gaseous CoFCl(tmeda)⁺ (quintet, cation of: chlorofluoro(tetramethylethylenediamine)cobalt) was studied in ωB97X-D3(BJ), where its Hirshfeld charge on Co equals 0.50 e, its Hirshfeld charge on F equals -0.23 e, its Hirshfeld charge on Cl equals -0.11 e, its Hirshfeld charge on the tetramethylethylenediamine ligand equals 0.84 e, its Co Hirshfeld spin population equals 3.02 and its F Hirshfeld spin population equals 0.29.
Within ωB97X-D3(BJ), gaseous CoCl2(thf) (name: dichloro(tetrahydrofuran)cobalt) is found to have a Hirshfeld charge on Co of 0.38 e, a q_Hirshfeld per Cl atom of -0.31 e, a Hirshfeld group charge of tetrahydrofuran of 0.25 e, a Co Hirshfeld spin population of 2.71, a per-atom Cl Hirshfeld spin population of 0.12 and a Hirshfeld spin population on the tetrahydrofuran ligand of 0.06.
Within ωB97X-D3(BJ), gaseous CoCp(thf)⁻ (quartet, in loosely held pieces, anion of: (cyclopentadienyl)(tetrahydrofuran)cobalt) (remark: the ion is at best metastable) is found to have a Hirshfeld charge on Co of -0.31 e and a Co Hirshfeld spin population of 2.75.